Computed values

Crystal, Space group, Method, Result
strontium niobium oxide Sr7Nb6O21, R-3, r2SCAN meta-GGA, states at the Fermi level per eV per atom of its element (Sr 4d) 0.013; states at the Fermi level per eV per atom of its element (Nb 4d) 0.55; states at the Fermi level per eV per atom of its element (O 2p) 0.027
Rb2CeScS4, P2/m, r²SCAN+rVV10, net moment 0.12 μB per atom
strontium palladium gallium germanide SrPdGa2Ge, Cmcm, r2SCAN meta-GGA, energy of formation -0.67 eV per atom
LaY3Ru, Cm, r2SCAN meta-GGA, elastic constant (C46) 0.4 GPa
barium iridium silicide Ba2Ir4Si5, Cmcm, r2SCAN meta-GGA, field gradient Vzz (Ba) 17.7 ×10²¹ V/m²; field gradient's asymmetry (Ba) 0.16; quadrupole coupling size (Ba) 101 MHz; highest NQR line (Ba) 50.8 MHz
yttrium gallium telluride Y2Ga2Te, R-3m, r2SCAN meta-GGA, mean Bader basin volume (Y) 16.9 Å³; mean Bader basin volume (Ga) 24.1 Å³; mean Bader basin volume (Te) 40.0 Å³
strontium zinc oxide Sr3ZnO, Pm-3m, r²SCAN+rVV10, field gradient Vzz (Sr) -8.63 ×10²¹ V/m²; field gradient's asymmetry (Sr) 0.03; quadrupole coupling size (Sr) 63.6 MHz; highest NQR line (Sr) 10.6 MHz; field gradient Vzz (Zn) 0.68 ×10²¹ V/m²; field gradient's asymmetry (Zn) 0.00
Ag2ThBr8, C2/m, r²SCAN+rVV10, energy of formation -0.98 eV per atom
erbium cobalt boride Er3Co11B4, P6/mmm, r2SCAN meta-GGA, mean Bader charge (Er) 1.56 e; mean Bader charge (Co) -0.25 e; mean Bader charge (B) -0.49 e
Ba4N2ICl, R-3m, r²SCAN+rVV10, mean Bader charge (Ba) 1.34 e; mean Bader charge (N) -1.86 e; mean Bader charge (I) -0.79 e; mean Bader charge (Cl) -0.85 e
Sr-Ca-Pd compound SrCa2Pd, Pnma, r2SCAN meta-GGA, colour CIELAB (L*) 83; colour CIELAB (a*) -2; colour CIELAB (b*) 16; colour CIELAB (C*) 16
Mg3Pt2Ag, P4/mmm, r2SCAN meta-GGA, reflectance (450 nm) 64 %; reflectance (550 nm) 68 %; reflectance (633 nm) 74 %; reflectance (650 nm) 75 %